First-principles data

With PET-OMAD-S (machine-learned potential), we obtain for MgHg₂S₃ (Immm, #71) a formation energy of -0.50 eV/atom.